Relaxed structures from a DFT study of the aqueous cleavage of the Si-Si bond of Si(OH)3-SiH(SiH3)2 (a cluster model of silicon) by HF2⁻; 3 further explicit waters

They can include metastable forms and fragments. Learned potentials proposed many of the starting structures.

The reactants' complex (2 F, 17 H, 6 O and 4 Si atoms, charge -1, singlet), relaxed in B3LYP-D4 in a continuum of water:
29
pbc="F F F"
O 0.782 -1.108 -0.481
Si -0.136 0.259 -0.647
O 0.632 1.225 -1.726
O -0.352 0.966 0.822
Si -2.288 -0.197 -1.427
Si -3.499 1.798 -1.645
Si -3.328 -1.583 0.153
F 2.884 -0.586 2.579
F 1.715 1.379 2.437
O 0.922 -2.302 1.911
O 3.536 -0.695 -0.071
O 3.202 1.804 -1.112
H 0.724 -1.599 0.385
H 1.582 1.471 -1.553
H 0.423 1.131 1.415
H -2.232 -0.897 -2.742
H -3.556 2.488 -0.329
H -4.892 1.547 -2.101
H -2.848 2.711 -2.623
H -2.517 -2.806 0.398
H -4.683 -2.004 -0.291
H -3.465 -0.852 1.441
H 2.284 0.452 2.521
H 0.158 -2.135 2.483
H 1.638 -1.718 2.258
H 2.628 -0.932 -0.359
H 3.447 -0.661 0.907
H 3.455 0.928 -0.72
H 3.784 1.918 -1.879

The products' complex (2 F, 17 H, 6 O and 4 Si atoms, charge -1, singlet), relaxed in B3LYP-D4 in a continuum of water:
29
pbc="F F F"
O -0.475 -0.481 1.663
Si 0.621 0.518 1.019
O 0.096 1.266 -0.321
O 1.244 1.587 2.071
Si 0.95 -2.205 -1.954
Si 2.767 -3.157 -0.802
Si 1.614 -0.278 -3.118
F 1.903 -0.391 0.635
F -2.887 -0.07 1.086
O -0.65 3.049 3.263
O -2.875 2.412 1.853
O -2.212 0.423 -1.364
H -1.459 -0.348 1.45
H -0.721 0.931 -0.787
H 0.581 2.161 2.549
H 0.415 -3.19 -2.938
H 2.371 -3.583 0.566
H 3.265 -4.356 -1.53
H 3.894 -2.196 -0.692
H 0.445 0.519 -3.573
H 2.492 0.582 -2.287
H 2.386 -0.69 -4.322
H -2.577 0.174 -0.469
H -1.493 2.808 2.793
H -0.782 2.765 4.18
H -3.711 2.599 2.305
H -2.927 1.454 1.578
H -2.128 -0.411 -1.849
H -0.149 -1.893 -1.005

An intermediate (2 F, 17 H, 6 O and 4 Si atoms, charge -1, singlet), relaxed in B3LYP-D4 in a continuum of water:
29
pbc="F F F"
O 0.731 -1.546 2.198
Si -0.262 -0.939 0.978
O 0.804 0.507 0.897
O -1.575 0.046 1.407
Si 0.105 -1.543 -1.275
Si -1.577 -0.67 -2.661
Si 2.181 -0.864 -2.127
F -1.306 -2.354 1.124
F 1.177 1.941 2.729
O -2.319 2.256 -0.02
O 2.056 -0.175 4.234
O 0.239 2.42 -0.945
H 0.424 -2.403 2.528
H 0.62 1.14 0.156
H -2.381 -0.466 1.573
H 0.036 -3.026 -1.439
H -2.925 -0.88 -2.066
H -1.571 -1.315 -4.003
H -1.397 0.792 -2.868
H 2.257 0.617 -2.251
H 2.436 -1.438 -3.478
H 3.295 -1.301 -1.241
H 0.99 1.252 1.879
H -2.099 1.446 0.504
H -2.973 1.963 -0.673
H 1.833 0.711 3.881
H 1.637 -0.759 3.564
H -0.729 2.445 -0.737
H 0.293 2.141 -1.871

An intermediate (2 F, 17 H, 6 O and 4 Si atoms, charge -1, singlet), relaxed in B3LYP-D4 in a continuum of water:
29
pbc="F F F"
O 2.663 -0.636 0.123
Si 2.036 -1.308 -1.217
O 0.788 -2.309 -0.994
O 1.711 -0.131 -2.297
Si 0.538 1.032 2.153
Si 0.295 -1.103 3.117
Si -1.729 1.632 2.35
F 3.228 -2.235 -1.772
F -1.651 1.197 -1.761
O 0.463 2.012 -1.074
O -0.472 -0.319 -3.779
O -1.629 -1.302 -0.6
H 2.079 -0.021 0.642
H -0.126 -1.929 -0.836
H 0.95 -0.254 -2.938
H 1.091 1.78 3.35
H 1.599 -1.816 3.294
H -0.371 -1.19 4.456
H -0.516 -1.989 2.225
H -2.33 1.6 3.723
H -2.021 3.008 1.839
H -2.589 0.723 1.53
H -0.701 1.6 -1.424
H 1.071 1.389 -1.542
H 0.583 1.785 -0.106
H -0.438 0.135 -4.635
H -1.034 0.246 -3.209
H -1.692 -0.395 -0.967
H -1.796 -1.2 0.35
